Calculated properties

optB88-vdW//rev-vdW-DF2 predicts that cyclo[C(CCH)CHCH(O)CHCHCH]_ad + O_ad → cyclo[C(CC)CHCH(O)CHCHCH]_ad + OH_ad on the (111) surface of Mo (remark: the same calculation in rev-vdW-DF2 missed its lab check) has a ΔE‡ from the separately adsorbed reactants of 1.10 eV. DFT-r2SCAN gives an O atom (bonded to 2 In and 2 Zn; 2.97 Å from the defect) at an O vacancy holding one H (charge +1; as H on metal; the missing O was bonded to 3 In and 1 Zn; nearest metals Zn at 2.0 Å, In at 2.0 Å, In at 2.7 Å, In at 3.1 Å and Ga at 3.3 Å) in amorphous InGaZnO$_{4}$ quenched at 3 K/ps (remark: not checked against measurements; a learned potential made the glass; without the cell's charged background, about 0.2 eV higher per unit of positive charge; with the core hole its sign may differ) an initial-state chemical shift of the O 1s binding energy from its mean in the defect-free film of -0.42 eV and a change in the atom's initial-state O 1s binding energy on introducing the defect of 0.17 eV. PBEsol on rescaled r2SCAN geometries predicts that the V_Ti–O complex in TiB$_{2}$ (No. 191) (remark: not checked against measurements) has a log10 of the vacancy-to-host-atom ratio at which half of the oxygen is trapped at 100 °C of -30.2, a log10 of the vacancy-to-host-atom ratio at which half of the oxygen is trapped at 400 °C of -17.3 and a log10 of the vacancy-to-host-atom ratio at which half of the oxygen is trapped at 800 °C of -11.3. DFT-HSE06 gives a Ta interstitial in diamond cubic Si (charge +2, spin 3/2, about Td symmetry, nucleus: Si with 4 Si at 2.35 to 2.36 Å, 9.73 Å from the atom with the most spin, mean of 12 alike) (remark: sensitive to the k-mesh) an atomic spin population (Voronoi partitioning) of 0.002 electrons and a site-projected net spin of p character (PAW sphere) of 0.001 electrons. DFT-r2SCAN predicts that Al on Zr's site in a stack of orthorhombic Hf0.5Zr0.5O2 between TiN(111) electrodes (2.8 Å from the electrode's outer plane at interface 1, at a site bonded to 6 O, 6.3×10¹³ per cm²) (remark: one site in one model) has a Bader electron transfer from the defect to the electrode of -0.34, an Al–O bond length, the shortest bond of the Al atom of 1.83 angstrom and a charge state of the Al atom by Bader charge partitioning of 1.58 e. HSE06 on r2SCAN+rVV10 geometries predicts that Hf-substituted anatase TiO$_{2}$ (4 Hf on Ti sites per 8 formula units) (1 SQS cell, stress = 0) (remark: the same calculation in r2SCAN+rVV10 missed its lab check; these methods wrongly put other TiO2 phases below rutile) has a ΔE vs. rutile of -86.3 meV per formula unit. DFT-r2SCAN gives the 19 non-hydroxyl O atoms (those within 4 Å of the defect) at an O vacancy holding two H (charge +2; as one H on metal and a hydroxyl; the missing O was bonded to 3 In and 1 Ga; nearest metals Ga at 1.8 Å, In at 2.3 Å, In at 2.3 Å, In at 2.3 Å and In at 3.5 Å) in amorphous indium gallium zinc oxide with an atomic ratio of In:Ga:Zn = 5:1:3 (remark: not checked against measurements; a learned potential made the glass; without the cell's charged background, about 0.2 eV higher per unit of positive charge) a mean O 1s binding energy shift in the initial-state approximation, relative to the same atoms without the defect of 0.22 eV. DFT-r2SCAN gives Ca_Al–V_Al defect complex in Al$_{4}$Ca (No. 139) (remark: this method missed its lab check on diffusion in compounds) an effective defect formation energy in the stoichiometric compound at 300 °C of 2.12 eV.